Cs2MgI2Cl2 (space group #139) | hybrid DFT (HSE06) | average electron effective mass 0.40 m₀
Ga3BN2P2 (space group #115) | DFT (PBEsol) (remark: doubtful: the gap is so narrow that the bands may be inverted) | average electron effective mass 0.13 m₀
ordered Cd0.5Hg0.25Zn0.25S0.25Te0.75 (space group #38) | hybrid DFT (HSE06) | average electron effective mass 0.10 m₀
CsRbCa2Bi2 (space group P4mm) | DFT (PBEsol) | average electron effective mass 0.16 m₀
ordered In0.125Al0.875As0.625Sb0.375 (space group #160) | DFT (r2SCAN) | average electron effective mass 0.11 m₀
MgCdZnO3 (space group #44) | DFT (PBEsol) | average electron effective mass 0.18 m₀
TlGeSbCl6 (space group P312) | WC | average electron effective mass 0.51 m₀
potassium hexafluorotantalate (KTaF6) (space group #166) | TASK (remark: doubtful) | average electron effective mass 8.59 m₀
BeMgSn2P4 (space group #121) | DFT (PBEsol) | average electron effective mass 0.16 m₀
LiZn2AlO4 (space group #121) | r²SCAN+D3(BJ)-ATM | average electron effective mass 0.34 m₀
LiNbOsSi (space group F-43m) | MS2 (remark: doubtful: the gap is so narrow that the bands may be inverted) | average electron effective mass 0.31 m₀
BeOsSi (space group I4mm) | TM | average electron effective mass 0.51 m₀
Ag2CdSnSe2S2 (space group #6) | HISS | average electron effective mass 0.16 m₀
RbSnS2F (space group #11) | DFT (PBEsol) | average electron effective mass 0.59 m₀
TlPbTeCl (space group #160) | MGGAC (remark: doubtful) | average electron effective mass 0.47 m₀
BeZnGe2Sb4 (space group I-4) | hybrid DFT (HSE06) (remark: doubtful) | average electron effective mass 0.18 m₀